{"formula": "HfCoSi", "sg": "Pnma", "case": "Sc substituting for Hf, 1 in 8", "xc": "DFT-PBEsol", "substitution energy [eV]": 0.12}
{"formula": "Ta4Al2CN", "sg": "P-3m1", "case": "O substituting for N, 1 in 4", "xc": "DFT-r2SCAN", "remark": "doubtful", "substitution energy [eV]": -0.48}
{"formula": "Ta2NbVN4", "sg": "P-6m2", "case": "Fe dopant on a vanadium site (Fe(V)), 1 out of 4", "xc": "DFT-r2SCAN", "substitution energy [eV]": 2.87}
{"formula": "VAu3", "sg": "Pmmn", "case": "W substituting for V, 1 in 8", "xc": "DFT-r2SCAN", "remark": "doubtful: it includes the strain energy of another functional's geometry", "substitution energy [eV]": 2.27}
{"formula": "HfZrTaSe6", "sg": "P3m1", "case": "Cl dopant on a Se site (ClSe) (site 2 of 6), 1 out of 24", "xc": "HSE06+D3(BJ)", "remark": "doubtful: it includes the strain energy of another functional's geometry", "substitution energy [eV]": -0.28}
{"formula": "La6BiSe5", "sg": "C2/m", "case": "Cl dopant on a Se site (ClSe) (site 1 of 3), 1 out of 15", "xc": "MACE-MPA-0 (machine-learned potential)", "substitution energy [eV]": 0.74}
{"formula": "CuSbS2", "sg": "P-1", "case": "Co dopant on a Cu site (CoCu) (2-fold site), 1 out of 8", "xc": "DFT (LDA)", "remark": "doubtful: it includes the strain energy of another functional's geometry", "substitution energy [eV]": -0.41}
{"formula": "SrAl2Te4", "sg": "P4/nbm", "case": "Mg dopant on an Al site (MgAl) (site 2 of 2), 1 out of 8", "xc": "DFT-PBEsol", "substitution energy [eV]": 0.22}
{"formula": "LaCu2SnSb", "sg": "Cmme", "case": "Pd substituting for Cu (5-fold site), 1 in 12", "xc": "DFT-PBEsol", "substitution energy [eV]": -0.95}
{"formula": "Y2I3", "sg": "C2/m", "case": "Ti dopant on an Y site (TiY) (9-fold site), 1 out of 12", "xc": "PET-OMat-S+D3(BJ) (machine-learned potential)", "substitution energy [eV]": 1.72}
{"formula": "skutterudite IrP3", "sg": "Im-3", "case": "Sn substituting for P, 1 in 24", "xc": "PET-OMat-S (machine-learned potential)", "substitution energy [eV]": 1.95}
{"formula": "Ba2Au3CuAs4", "sg": "C222", "case": "Sb dopant on an As site (SbAs) (site 3 of 3), 1 out of 12", "xc": "DFT-r2SCAN", "substitution energy [eV]": -0.09}